Calculated properties

With PBE0, we obtain for MgNiO2 (R-3m) a theoretical widest gap near the Fermi level of 5.336 eV, a theoretical gap between filled and empty levels of 5.336 eV and a largest spin moment on one atom of 1.705 μB. With PBE0@PBE, we obtain for an As_P center (site 6 of 8) in GaAl2BP4 (Pm) (substitution level 1/16) a theoretical widest gap near the Fermi level of 2.220 eV and a theoretical gap between filled and empty levels of 2.220 eV.